Computed values

1. HfO2 (polar orthorhombic, No. 29) doped with Sc and Nb on 3.12% and 3.12% of the cation sites respectively, unstressed, one Hf30ScNbO64 special quasi-random structure, single-domain, long axis labelled 1, positive 3 along the polarization relative to the fluorite parent phase: DFT (LDA) (remark: not checked against measurements) piezo coefficient d33 -2.4 pm/V, piezo coefficient d31 -1.6 pm/V, piezo coefficient d32 -1.9 pm/V, piezo coefficient d15 -1.8 pm/V, piezo coefficient d24 7.6 pm/V, substrate-clamped piezoelectric response d33,f along c -3.63 pm/V
2. wurtzite Al0.75Sc0.25N with Zr on 6.25% of the cation sites and compensating vacancies on 2.08% of the cation sites, stress-free, one quasi-random Al32Sc12Zr3N48 cell, single domain: DFT-PBEsol (remark: the same calculation in r2SCAN+rVV10 missed its lab check) piezo coefficient d33 27.5 pm/V, piezo coefficient d31 -9.5 pm/V, piezo coefficient d15 -2.2 pm/V, substrate-clamped piezoelectric response d33,f along c 15.07 pm/V
3. wurtzite Ga0.75Sc0.25N with 50% Al on the cation sublattice, single-domain, fully relaxed Al24Sc12Ga12N48 supercell, one special quasi-random structure: r2SCAN+rVV10 (remark: this method missed its lab check) piezo coefficient d33 12.3 pm/V, piezo coefficient d31 -4.7 pm/V, piezo coefficient d15 -2.9 pm/V, substrate-clamped piezoelectric response d33,f along c 7.75 pm/V
4. wurtzite ZnO doped with Sc (4.17% of cation sites), charge-compensated by cation vacancies (2.08% of cation sites), single-domain, fully relaxed Zn45Sc2O48 supercell, one special quasi-random structure: DFT-PBEsol (remark: the same calculation in r2SCAN+rVV10 missed its lab check; functionals disagree widely) piezo coefficient d33 21.8 pm/V, substrate-clamped piezoelectric response d33,f along c 11.17 pm/V
5. polar orthorhombic (Pca21) ZrO2 with Zn on 3.12% of the cation sites and compensating vacancies on 1.56% of the O sites, stress-free, one quasi-random Zr31ZnO63 cell, single domain, axis 1 the long one and 3 along the polarization as counted from fluorite: DFT (LDA) (remark: not checked against measurements) piezo coefficient d33 -3.1 pm/V, piezo coefficient d31 -0.7 pm/V, piezo coefficient d32 -3.4 pm/V, piezo coefficient d15 -1.8 pm/V, piezo coefficient d24 9.4 pm/V, substrate-clamped piezoelectric response d33,f along c -4.52 pm/V
6. wurtzite-type GaN with zinc substituted on 8.33% and niobium on 4.17% of the cation sites, single-domain, fully relaxed Ga42Zn4Nb2N48 supercell, one special quasi-random structure: r2SCAN+rVV10 (remark: this method missed its lab check) piezo coefficient d33 3.3 pm/V, piezo coefficient d31 -1.6 pm/V, piezo coefficient d15 -3.2 pm/V, substrate-clamped piezoelectric response d33,f along c 2.36 pm/V
7. ZrO2 (polar orthorhombic, No. 29) doped with Sr and Ta on 3.12% and 6.25% of the cation sites respectively, unstressed, one Zr29Ta2SrO64 special quasi-random structure, single-domain, long axis labelled 1, positive 3 along the polarization relative to the fluorite parent phase: r2SCAN+rVV10 (remark: not checked against measurements) piezo coefficient d33 -2.7 pm/V, piezo coefficient d31 -3.1 pm/V, piezo coefficient d32 -2.9 pm/V, piezo coefficient d15 -2.7 pm/V, piezo coefficient d24 9.2 pm/V, substrate-clamped piezoelectric response d33,f along c -4.67 pm/V
8. wurtzite-type GaN with magnesium substituted on 8.33% and titanium on 8.33% of the cation sites, single-domain, fully relaxed Ga40Mg4Ti4N48 supercell, one special quasi-random structure: r2SCAN+rVV10 (remark: this method missed its lab check) piezo coefficient d33 4.0 pm/V, piezo coefficient d31 -1.8 pm/V, piezo coefficient d15 -3.0 pm/V, substrate-clamped piezoelectric response d33,f along c 2.91 pm/V
9. wz-ZnO, stress-free, single domain: DFT (LDA) (remark: may be wrong, to judge by measurements) piezo coefficient d33 11.7 pm/V, piezo coefficient d31 -5.9 pm/V, piezo coefficient d15 -14.1 pm/V, substrate-clamped piezoelectric response d33,f along c 5.51 pm/V
10. hexagonal wurtzite Al0.67Sc0.33N with a cation-site Mg fraction of 8.33% and an anion-site O fraction of 8.33%, single-domain, fully relaxed Al28Sc16Mg4N44O4 supercell, one special quasi-random structure: DFT (LDA) (remark: the same calculation in r2SCAN+rVV10 missed its lab check) piezo coefficient d33 51.6 pm/V, piezo coefficient d31 -17.9 pm/V, piezo coefficient d15 -2.3 pm/V, substrate-clamped piezoelectric response d33,f along c 20.48 pm/V
11. wurtzite GaN with In on 41.7% of the cation sites, stress-free, one quasi-random Ga28In20N48 cell, single domain: DFT-PBEsol (remark: the same calculation in r2SCAN+rVV10 missed its lab check) piezo coefficient d33 4.7 pm/V, piezo coefficient d31 -2.4 pm/V, piezo coefficient d15 -5.1 pm/V, substrate-clamped piezoelectric response d33,f along c 3.16 pm/V
12. wurtzite ZnS with 8.33% Mg on the cation sublattice, single-domain, fully relaxed Zn44Mg4S48 supercell, one special quasi-random structure: DFT (LDA) (remark: not checked against measurements) piezo coefficient d33 2.7 pm/V, piezo coefficient d31 -1.6 pm/V, piezo coefficient d15 -4.3 pm/V, substrate-clamped piezoelectric response d33,f along c 1.57 pm/V